Rb₂InAlS₄ (No. 10) by r²SCAN (remark: doubtful) → hole effective mass (harmonic mean over directions) 0.776 m₀
Na4BrCl3 (Amm2) by HSE (remark: doubtful) → hole effective mass (harmonic mean over directions) 2.505 m₀
Ga₃Al₃Sb₄As₂ (No. 156) by r²SCAN → hole effective mass (harmonic mean over directions) 0.146 m₀
Lu₂S₂Te (No. 164) by DFT-LDA → hole effective mass (harmonic mean over directions) 0.307 m₀